Simulation summary

ωB97X-D3(BJ) gives the transition state of the gas-phase protolysis Pt(CH3)(cod)Cl + HCl → Pt(cod)Cl2 + CH4 (singlet path; cod: 1,5-cyclooctadiene) a Pt-C distance (breaking bond) of 2.24 Å, a Pt-C Mayer bond order (breaking bond) of 0.51, a H-Cl distance (breaking bond) of 1.74 Å, a H-Cl Mayer bond order (breaking bond) of 0.39, a Pt-Cl distance (forming bond) of 2.97 Å and a Pt-Cl Mayer bond order (forming bond) of 0.25. ωB97X-D3(BJ) predicts that the product complex of the gas-phase ligand exchange Pt(CH3)3Cp + Al(CH3)3 → Pt(CH3)4 + Al(CH3)2Cp (calculated as a singlet) has a Pt-C distance (bond that the reaction breaks) of 2.56 Å, a Pt-C Mayer bond order (bond that the reaction breaks) of 0.39, a Al-C distance (bond that the reaction breaks) of 2.07 Å, a Al-C Mayer bond order (bond that the reaction breaks) of 0.74, a Pt-C distance (bond that the reaction forms) of 2.33 Å and a Pt-C Mayer bond order (bond that the reaction forms) of 0.38. ωB97X-D3(BJ) predicts that the transition state of the gas-phase silylation Pt(MeCp)(CH3)3 + Si2Cl6 → Pt(SiCl3)(MeCp)(CH3)2 + SiCl3CH3 (on the singlet potential energy surface) has a Pt-C distance (breaking bond) of 2.45 Å, a Pt-C Mayer bond order (breaking bond) of 0.41, a Si-Si distance (breaking bond) of 3.37 Å, a Si-Si Mayer bond order (breaking bond) of 0.18, a Pt-Si distance (forming bond) of 4.03 Å and a Pt-Si Mayer bond order (forming bond) of 0.00. ωB97X-D3(BJ) predicts that the Pt(CH3)(NH2)(CO)2 + NH3 → Pt(NH2)2(CO)2 + CH4 protolysis transition state in the gas phase (on the singlet potential energy surface) has a Pt-C distance (breaking bond) of 2.71 Å, a Pt-C Mayer bond order (breaking bond) of 0.40, a H-N distance (breaking bond) of 1.19 Å, a H-N Mayer bond order (breaking bond) of 0.53, a Pt-N distance (forming bond) of 2.13 Å and a Pt-N Mayer bond order (forming bond) of 0.53. ωB97X-D3(BJ) predicts that the bimolecular gas-phase insertion step SiF2 + Pt(CH3)2(CO)2 → Pt(SiF2CH3)(CH3)(CO)2 has a Pt-C distance (broken bond, in the product) of 3.57 Å, a Pt-C Mayer bond order (broken bond, in the product) of 0.00, a Pt-Si distance (new bond in the product) of 2.34 Å, a Pt-Si Mayer bond order (new bond in the product) of 0.84, a Si-C distance (new bond in the product) of 1.85 Å and a Si-C Mayer bond order (new bond in the product) of 1.14.